First-principles data

r2SCAN+rVV10//rev-vdW-DF2 gives CH3N(CH)CH2 on Al-terminated RuAl(100) (remark: the same calculation in rev-vdW-DF2 missed its lab check) a formation energy referenced to gas-phase CH4, NH3 and H2 of 3.42 eV.

r2SCAN+rVV10 predicts that a lone cobalt (Co) atom on free-standing monolayer h-BN with a six-atom vacancy cluster forming one ring (adsorbed state, relaxed) (remark: this method missed its lab check) has a d_⊥ from the sheet mid-plane of 0.00 Å.

ωB97M-V/SMD//B3LYP-D4 gives the aqueous oxidation of the Si-Si bond of SiH3-SiH3 (a cluster model of silicon) by H2O2 (3 additional explicit water molecules, 1 M etchant, stepwise oxidation) (remark: this method missed its lab check; the change with temperature is unreliable) a ΔG‡(80 °C, largest rise from reactants or any earlier minimum) of 148.0 kJ/mol and a log10(k_Eyring/s⁻¹) per bond at 80 °C with 1 mol/L etchant of -9.0.

BEEF-vdW on rescaled rev-vdW-DF2 geometries gives O in place of one Al atom in the top plane of the Al-terminated γ-TiAl(110) surface (indices of the four-atom cell, O relaxes off the site) (remark: the same calculation in rev-vdW-DF2 missed its lab check on pure metals) a substitution energy ΔE_sub (O reservoir: H2O gas minus H2, Al reservoir: solid Al) of -0.40 eV and a ΔE_seg (this site minus the equivalent site at 5.5 Å depth) of -1.08 eV.

HSE06 on r2SCAN geometries gives an O atom (bonded to 4 In; 2.59 Å from the defect) at interstitial H (charge -1; as H on metal; nearest metals In at 1.9 Å, In at 2.0 Å, In at 2.9 Å, In at 3.0 Å and In at 3.2 Å) in amorphous In2O3 (remark: such values missed their lab check; a learned potential made the glass; usually not the lowest form at this charge) a nuclear quadrupole coupling constant C_Q of ¹⁷O of 3.58 MHz.

ωB97X-D3(BJ) predicts that gaseous Cu(allyl)2 (name: bis(allyl)copper) has a ZPVE of 3.758 eV.

r2SCAN+rVV10 predicts that the etch reaction AlF3(s) + NH3(g) → AlF2(NH2)(g) + HF(g) of bulk AlF3 (space group R-3c) has an overall reaction energy per atom removed of 4.29 eV.

r2SCAN+rVV10//rev-vdW-DF2 gives the reaction NCCN* → CCN* + N* on Ir(211) (remark: the same calculation in rev-vdW-DF2 missed its lab check) an activation energy from the adsorbed reactant of 0.56 eV.

harmonic transition-state theory on RPBE//rev-vdW-DF2 gives the reaction CH3N(CH3)CCH2* → CH3N(CH3)CCH* + H* on Al/Ni-terminated NiAl(110) a log10(k_f/s⁻¹) at 200 °C of 8.5, a log10(k_f/s⁻¹) at 300 °C of 9.6, a log10(k_f/s⁻¹) at 400 °C of 10.4 and a log10 of the backward rate constant in site⁻¹ s⁻¹ at 300 °C and unit coverages of 6.2.

PBEsol predicts that polar orthorhombic HfO2 (space group 29) with cation-site Al at 12.5% and compensating O vacancies on 3.12% of the O sublattice (cell and ions relaxed to zero stress, single Hf28Al4O62 SQS cell, single-domain state, 1 along the long axis, 3 along P measured from the fluorite phase) (remark: not checked against measurements; a more distorted form of the stress-free polar phase is lower) has a piezoelectric coefficient e33 of -2.36 C/m2, a piezoelectric coefficient e31 of -2.30 C/m2, a piezoelectric coefficient e32 of -1.70 C/m2, a piezoelectric coefficient e15 of -0.23 C/m2 and a piezoelectric coefficient e24 of 0.50 C/m2.

PBEsol predicts that a Cl(As) center in zinc-blende GaAs (space group F-43m) (uncharged defect, chlorine relaxed away from the ideal site) has a d(Cl–Ga) for the 2 closest Ga neighboring Cl or its starting site of 2.43 Å and a chlorine–gallium separation for the 3rd to 4th closest Ga atoms in the combined coordination environment of Cl and its starting site of 2.93 Å.

r2SCAN+rVV10 on r2SCAN geometries predicts that an extra Tl atom in amorphous Si3N4 (Fermi level at mid-gap) (remark: not checked against measurements; a learned potential made the glass; the guest binds to a flaw of the glass in some cells) has a minimum-energy charge state q of 1 e.

r2SCAN gives a substrate-free layer, 1.01 nm thick, parallel to the (0001) plane of TaN (space group P-6m2) (7 atomic layers thick, Ta-terminated top and bottom, current in the [1-100] direction at 300 K) (remark: not checked against measurements; magnetic here, unlike the bulk, perhaps spuriously; functionals differ widely on its moments; another spin state competes) a ballistic electrical conductance per unit width with a rigid -0.2 eV shift of the Fermi level of 8.99 G₀/nm, a ballistic electrical conductance per unit width with a rigid -0.1 eV shift of the Fermi level of 7.51 G₀/nm, a ballistic electrical conductance per unit width with a rigid +0.1 eV shift of the Fermi level of 5.63 G₀/nm and a ballistic electrical conductance per unit width with a rigid +0.2 eV shift of the Fermi level of 5.01 G₀/nm.

RPBE gives an isolated Ni adatom on Al(111) (remark: the same calculation in r2SCAN+rVV10 missed its lab check on metal adatoms) an adsorption energy referenced to the isolated gas-phase atom (negative if bound) of -3.658 eV.

r2SCAN with a full core hole predicts that an O atom (neighbours Ga at 1.93 Å (which has 4 O), Ga at 2.00 Å (6 O), In at 2.23 Å (5 O), In at 2.55 Å (5 O); 2.48 Å from the defect) at an O vacancy (charge 0; the missing O was bonded to 1 In, 1 Ga and 2 Zn; nearest metals Zn at 1.8 Å, Ga at 1.9 Å, In at 2.0 Å, Zn at 2.5 Å and Zn at 3.7 Å) in amorphous InGaZnO4 (cooled at 270 K/ps) (1 eV broadening, energy scale calibrated to ZnO's measured peak) (remark: such values missed their lab check; a learned potential made the glass) has an E_onset (O K-edge, σ = 0.25 Mb) of 531.11 eV, an intensity-weighted mean energy of the O K-edge absorption (528–548 eV) of 538.53 eV, a photon energy of the 1st of 3 absorption maxima at the oxygen K edge of 533.7 eV, a position of the 2nd of 3 oxygen K-edge absorption peaks of 537.7 eV and an O K-edge XAS peak energy E_peak (3rd of 3) of 539.5 eV.

ωB97M-V/SMD//B3LYP-D4 with 12 explicit outer waters predicts that [AsO2(C2H3O2)(OH)]⁻(aq) (tetrahedral, singlet, ligand bound by 1 carboxyl O; ligand, in any protonation state: acetate) (remark: a species may have a lower form) has a total IAO charge on the outer water molecules of -0.31 e.